DFT results

* Nb-In compound Nb3In (Pm-3n), Ti_In defect, 1 of 8 replaced: PBEsol energy of substitution -0.4 eV
* Mg-Ti-Ir-Pt compound MgTiIrPt (I-4m2), Ni_Pt defect, 1 of 8 replaced: HSE06 near-Fermi-level density of states (DOS, window half-width ≈ 0.4 eV) 0.228 states/eV per atom
* Ti3Ta2C4 (titanium tantalum carbide) (C2/m), Mo_Ta defect, 1 of 6 replaced: HSE06 (remark: doubtful: it includes the strain energy of another functional's geometry) energy of substitution 1.0 eV
* CaMg5As4 (calcium magnesium arsenide) (P-3m1), (11-20) surface, slab thickness = 8.6 Å: PBEsol ionization energy 4.3 eV
* Ca3Zr3Te3S2O16 (P1), far pair: AM05 (remark: doubtful: it includes the strain energy of another functional's geometry) energy of the pair relative to the two isolated defects -0.138 eV
* Zr-Pd-Zn compound ZrPd6Zn (P4/mmm), V_Zn (q = 0) defect, periodic cell with 32 atoms: r²SCAN mean outward NN displacement Δr around the defect 0.007 Å, max. displacement of host atoms 0.050 Å
* AuAgSb (F-43m): MGGAC near-Fermi-level density of states (DOS, window half-width ≈ 0.2 eV) 0.347 states/eV per atom, ⟨v_F⟩ 9.647 10⁵ m/s
* Hf2NbSb (P4/mmm), Ta substituting for Nb, 25% Ta: r²SCAN near-Fermi-level density of states (DOS, window half-width ≈ 0.4 eV) 0.613 states/eV per atom
* Ir-Pd compound IrPd7 (Fm-3m), Co_Ir defect, 1 of 4 replaced: LDA (remark: doubtful) near-Fermi-level density of states (DOS, window half-width ≈ 0.4 eV) 1.708 states/eV per atom
* indium phosphate (I41/amd), Pb_In defect, 1 of 8 replaced: r²SCAN lattice parameter a 6.748 Å, c-axis lattice parameter 5.927 Å, doped-site bond distance d_avg, averaged over the 8 nearest neighbours 2.363 Å, ΔV_atom/V_atom 2.181 %
* CaAgGe2 (P21/m), (010) surface, 4.2 Å film: r²SCAN near-Fermi-level density of states (DOS, window half-width ≈ 0.2 eV) 0.694 states/eV per atom
* Y8P3Se4S (R-3m), neutral Se interstitial, 32-atom cell, from the pure elements: PET-OMat-S (machine-learned potential) ΔE_f 2.7 eV